DFT results

## a-MoO3 surface (4.1 OH nm⁻²) representing the native oxide of molybdenum, reaction O-H* + HfCl4 → O-HfCl3* + HCl at a full inhibitor layer of aniline (bound by aniline + OH* → C6H6N* + H2O; 2.7 per nm²), less one molecule per cell,, 1.46 nm² supercell, gas pressure 10 Pa
transition-state theory on HSE06-D3(BJ)//r2SCAN+rVV10 results
remark: not checked against measurements; a structure isn't fully relaxed; from a constrained structure, not a true saddle; one patch of a glass that a learned potential made; with estimated vibrations
log10 of the net rate per site in s⁻¹ at 150 °C, ignoring competing reactions: 4.2
log10 of the net rate per site in s⁻¹ at 250 °C, ignoring competing reactions: 4.1
log10 of the net rate per site in s⁻¹ at 350 °C, ignoring competing reactions: 4.0

## OH-covered a-SiO2 with 4.1 OH nm⁻², reaction O-SiHMe(OEt)* + H2O → O-SiHMe(OH)* + EtOH (co-reactant's ligand exchange; following O-H* + SiHMe(OEt)2 → O-SiHMe(OEt)* + EtOH; the grafted Si is bonded to one O of the surface), slab model with a 1.45 nm² lateral cell
r2SCAN+rVV10 results
remark: one patch of a glass that a learned potential made
R(Si-O) in the transition-state geometry, new bond: 1.83 angstrom
TS bond distance H-O, shorter of the two bonds formed in the reaction: 1.26 angstrom
TS bond distance H-O, longer of the two bonds formed in the reaction: 1.49 angstrom
transition-state interatomic distance of the O–H bond broken in the reaction, smaller of two values: 1.03 angstrom
TS bond length of the longer of the two O–H bonds that are cleaved: 1.15 angstrom
R(Si-O) in the transition-state geometry, bond broken: 1.84 angstrom

## perovskite polymorph of SrZrO3, coherent (111) film at +2% biaxial strain, one P21/c domain, pseudocubic axes a, b, c from shortest to longest, 0 K, strain held constant
PBEsol results
remark: not checked against measurements
lowest principal value of the static dielectric constant κ: 37.4
intermediate principal component of the diagonalized static dielectric tensor: 42.8
ε_static (largest eigenvalue): 50.1

## the reaction NH3* + F* → NH2* + HF* on Ni-terminated δ-Ni2Si(100) (axes b < a < c)
RPBE//rev-vdW-DF2 results
remark: not checked against measurements
ΔE of reaction with adsorbates at infinite separation: 1.03 eV

## gaseous SiF4(NHMe2)⁻, doublet, in loosely held pieces, anion of: (dimethylamine)tetrafluorosilicon
ωB97X-D3(BJ) results
remark: the ion is at best metastable
energy of zero-point vibrations: 2.831 eV

## reaction AlH2(hfac)* → AlH(hfac)* + H* on Ru(0001), hfac: hexafluoroacetylacetonate
optB88-vdW//rev-vdW-DF2 results
remark: this method puts whole depositions too far uphill
ΔE of reaction with adsorbates at infinite separation: -0.15 eV

## surface reaction SiICH2CHCH2_ads → CH2CHCH2_ads + SiI_ads at the Co/Si-terminated (100) surface of CoSi
harmonic transition-state theory on RPBE//rev-vdW-DF2 results
log10 of the forward rate coefficient in s⁻¹ at 200 °C: 2.4
log10 of the forward rate coefficient in s⁻¹ at 300 °C: 4.2
log10 of the forward rate coefficient in s⁻¹ at 400 °C: 5.5
log10 of the site-normalized backward rate constant in s⁻¹ at unit coverages, 300 °C: 5.1

## hexagonal germanium oxide, S substitutional on O (SO)
DD-RSH-CAM results
remark: this charge state isn't settled
nearest-neighbour S–Ge distance, charge state 0: 2.14 angstrom
distance of the S atom from the lattice site, charge 0: 0.60 angstrom

## α-AlF3(01-12) + 1 AlF3, added Al atom (originally bonded to 5 F) carrying 3 I (the surface has 3 F fewer), periodic surface cell, 1.92 nm² in area
r2SCAN+rVV10 results
remark: a state may be metastable
atomic charge of Al from Bader analysis: 2.38 e
total ligand charge by Bader partitioning: -2.11 e
outward relaxation of the Al atom: 0.47 angstrom
length of the shortest bond between Al and a surface atom: 1.83 angstrom
remaining surface coordination of the Al atom, ligands excluded: 2

## an interstitial O2 molecule in amorphous InGaZnO4 of low density (4.75 g/cm³), charge -1, as a superoxide ion, with O bonded to Zn at 2.09 Å, In at 2.23 Å, and O bonded to no metal
r²SCAN results
remark: a learned potential made the glass
bond length d(O-O): 1.333 angstrom
highest defect-mode frequency in the harmonic, fixed-host approximation: 1143 cm-1
average net Bader charge on that O: -0.38 e

## (122) twin boundary in monoclinic HfO2
PBEsol results
remark: not checked against measurements; the cut leaves faces that lie above the crystal's plain ones
work of separation, W_sep: 2.20 J/m2

## Ga-Zn-O in the amorphous phase (Ga:Zn at. ratio 1:2), O atom (of a hydroxyl; neighbours Zn at 1.93 Å (which has 4 O), Zn at 2.01 Å (4 O); H at 0.970 Å; 0.97 Å from the defect) at interstitial H (charge +1; as a hydroxyl; nearest metals Zn at 2.5 Å, Zn at 2.7 Å, Zn at 2.8 Å, Ga at 2.8 Å and Ga at 3.1 Å)
LAK on r2SCAN geometries results
remark: such values missed their lab check; a learned potential made the glass; includes a lasting rearrangement of the glass; the sign means little, as η is near 1
electric quadrupole coupling constant C_Q of the O-17 nucleus: -6.79 MHz
quadrupole asymmetry parameter η: 0.90

## the reactant complex of the gas-phase reaction Ru(cyclo[CHCHCHCHN])(EtCp) + Si(OH)(NH2)3 → Ru(OSi(NH2)3)(EtCp) + cyclo[CHCHCHCHNH], singlet; second reactant: a molecular model of a silanol on nitride; surface modeled: silicon nitride
ωB97X-D3(BJ) results
ΔS(298 K, 1 bar) relative to separated reactants: -187.0 J/(mol K)
Hirshfeld charge of the first reactant fragment: 0.07 e

## titanium monocarbide (Fm-3m), random substitution of carbon by chlorine, 24% of C sites, equivalent to 12.0 per 100 total lattice sites, no thermal vibrations, isotropic average
PBEsol + Kubo-Greenwood results
remark: not checked against measurements
residual resistivity ρ0: 132 uOhm cm
residual resistivity per unit defect concentration: 11 μΩ cm per % of sites

## clean Cu(111) surface, reaction [C6H4N3]* + Hf(NMe2)4 → NMe2* + [C6H4N3]Hf(NMe2)3* (Hf(NMe2)4 = tetrakis(dimethylamido)hafnium) at a full inhibitor layer of benzotriazole (bound by benzotriazole → C6H4N3* + ½ H2; 4.7 per nm²), 1.48 nm² of surface per supercell
r2SCAN+rVV10 results
remark: not checked against measurements; a structure isn't fully relaxed; from a constrained structure, not a true saddle
apparent barrier (transition state vs. separated reactants): 4.48 eV
activation barrier from the adsorbed state: 5.18 eV

## RhCp(CO)2 adsorbed on Rh(111) precovered with 1.9 (Cp) per nm², slab area 1.57 × 10⁻¹⁴ cm² per cell
rev-vdW-DF2 results
q_ads (Bader): -0.35 e
Δφ on adsorption: 0.03 eV
highest unscaled harmonic adsorbate frequency ω_max: 3159 cm-1

## the aqueous cleavage of the Si-N bond of Si(NH2)2F-NHSiH3 (a cluster model of silicon nitride) by H2SO4, 3 further explicit waters, etchant at 1 mol/L, its parts already together, a second alternative to the lowest path found, associative path
ωB97M-V/SMD//B3LYP-D4 results
remark: this method missed its lab check; the vibrations don't confirm a saddle; ωB97M-V's Si-N barriers are far below those from measured etch rates
ΔG‡(25 °C, largest rise from reactants or any earlier minimum): 36.6 kJ/mol

## BMe3 adsorbed on bare RuAl(110), coverage 1.00 × 10¹⁴ cm⁻², molecular state
r2SCAN+rVV10 results
shortest bond length between an B atom of the adsorbate and an Ru atom of the surface: 2.58 angstrom
shortest bond length between an C atom of the adsorbate and an Ru atom of the surface: 2.39 angstrom
shortest bond length between an H atom of the adsorbate and an Ru atom of the surface: 1.85 angstrom
largest change in B-C bond length on adsorption: 0.079 angstrom
largest change in C-H bond length on adsorption: 0.079 angstrom

## wurtzite Al0.75Sc0.25N with Ca on 2.08% of the cation sites and O on 2.08% of the anion sites, stress-free, one quasi-random Al35Sc12CaN47O cell
PBEsol results
remark: the same calculation in r2SCAN+rVV10 missed its lab check
optical dielectric constant normal to the c-axis: 5.22
ε∞,∥: 5.45

## gaseous SiMe2(NHSiMe3), name: dimethyl(trimethylsilylamido)silicon
ωB97M-V without VV10//ωB97X-D3(BJ) results
total dipole moment: 0.86 D

## amorphous In-Ga-Zn-O (In:Ga:Zn = 3:1:2), O atom (bonded to 1 In, 1 Ga and 1 Zn; to 2 In, 1 Ga and 1 Zn without the defect; 3.05 Å from the defect) at an O vacancy holding one H (charge -1; as H on metal; the missing O was bonded to 1 In, 1 Ga and 2 Zn; nearest metals Zn at 1.9 Å, Ga at 1.9 Å, Zn at 2.4 Å, In at 3.2 Å and Ga at 3.4 Å)
r²SCAN results
remark: not checked against measurements; a learned potential made the glass; it may ionize in a larger cell; metals trap two of the electrons, and in HSE06 such forms are almost never as stable as charge +1; without the cell's charged background, about 0.2 eV higher per unit of positive charge; with the core hole its sign may differ
initial-state O 1s core-level binding energy shift relative to the O average in the defect-free film: 0.10 eV
O 1s binding energy shift without final-state effects, relative to the same atom in the absence of the defect: -0.10 eV

## pair of neutral Cu and W atoms in vacuum, b = 0 trajectory on the lowest electronic state found, as a function of relative translational energy
scalar-relativistic r2SCAN results
remark: not checked against measurements; lacks spin-orbit coupling, which matters here
closest-approach distance at 1 eV: 1.823 angstrom
closest-approach distance at 3 eV: 1.722 angstrom
closest-approach distance at 10 eV: 1.537 angstrom
closest-approach distance at 30 eV: 1.323 angstrom
closest-approach distance at 100 eV: 1.077 angstrom

## AlBr* → Al* + Br* on Al-terminated Al3Ti(110)
optB88-vdW//rev-vdW-DF2 results
remark: the same calculation in rev-vdW-DF2 missed its lab check
activation energy from the adsorbed reactant: 0.61 eV
apparent activation barrier, referenced to the gas-phase reactant: -1.41 eV

## monoclinic HfO2(001) between Ti3AlC(001) electrodes, Al atom (bonded to 7 Ti at 2.80 to 3.05 Å and 1 Hf at 3.36 Å; in the electrode's outer plane) in a stack
r2SCAN ΔSCF results
remark: atoms' shifts narrowly missed their lab check; one small model of the interface; the stack's own moments are left out; the frozen core made Al's shifts 12% off in test molecules
Al 2p core-level shift relative to the mean binding energy inside the electrode: 0.13 eV

## fluorinated wurtzite ZnO(0001) (5.6 bridging F/nm²) after substitution of 1.8 O/nm² by 2 F each, periodic surface cell, 1.08 nm² in area
r2SCAN+rVV10 results
remark: a rebuilt layer, which a real surface needn't reach; from a provisional projection; the polar slab has an unscreened field
ICOHP_avg of unbroken back bonds to F and O (pre-modification, surface Zn that bonds to 1 added F): -1.74 eV
bond-averaged ICOHP after surface treatment for the surviving backbonds to F and O of a surface Zn atom with 1 newly attached F: -1.71 eV

## tetragonal (P42/nmc) HfO2 with La on 6.25% of the cation sites and compensating vacancies on 1.56% of the O sites, clamped to the polar phase's (001) plane at -2% biaxial strain, in its own lowest orientation, one quasi-random Hf30La2O63 cell
r2SCAN+rVV10 results
remark: the tetragonal cell is distorted, and is tetragonal only on average
calculated density: 10.340 g/cm^3
effective phonon frequency of the polar modes: 245 cm-1

## the gas-phase ion-pair formation e⁻ + TeBr(NH2) → Te(NH2)⁺ + Br⁻ + e⁻
CCSD(T)//ωB97X-D3(BJ) results
remark: not checked against measurements; a ground state's spin is unsure
0 K thermochemical threshold energy: 7.13 eV

## bare W(110), reaction Mo(NMe2)4 → Mo(NMe2)3* + NMe2* (Mo(NMe2)4 = tetrakis(dimethylamido)molybdenum) at a full inhibitor layer of butanethiol (bound by BuSH → C4H9* + S* + ½ H2; 2.7 per nm²), less one molecule per cell,, 1.48 nm² cell
rev-vdW-DF2//r2SCAN+rVV10 results
remark: not checked against measurements; the inhibitors move aside, over an unknown barrier
ΔEr for forming the adsorbed products from the non-interacting reactants: -1.91 eV

## gas-phase dissociative electron attachment e⁻ + TiH(NHMe)3 → TiH(NHMe)2⁻ + NHMe
PBE0-D3(BJ)//ωB97X-D3(BJ) results
remark: not checked against measurements
0 K thermochemical threshold energy: 3.27 eV

## cyclo[CH(SiH)CHCHCHCH] adsorbed on Si-terminated C49-TiSi2(021) (axes a < c < b)
rev-vdW-DF2 results
q_ads (Bader): -0.98 e
adsorption-induced work function change at a coverage of one adsorbate per 1.36 nm²: -0.54 eV
highest unscaled harmonic adsorbate frequency ω_max: 3114 cm-1

## single Re atom on freestanding graphene with a four-atom vacancy (one C atom and its three neighbours missing)
HSE06+rVV10 on r2SCAN+rVV10 geometries results
remark: the same calculation in r2SCAN+rVV10 missed its lab check
energy of the lowest-energy site referenced to the adatom on the pristine sheet: -6.37 eV

## the aqueous cleavage of the Si-C bond of Si(OH)2F-CH3 (a cluster model of a low-k organosilicate) by HF2⁻, 3 further explicit waters, etchant at 1 mol/L, direct path with no adduct
DLPNO-CCSD(T)/CBS//B3LYP-D4 plus ωB97M-V/SMD solvation results
remark: this method missed its lab check
ΔG‡(25 °C, largest rise from reactants or any earlier minimum): 149.2 kJ/mol
log10 of the per-bond transition state theory rate in s⁻¹ at 25 °C in 1 M etchant: -13.3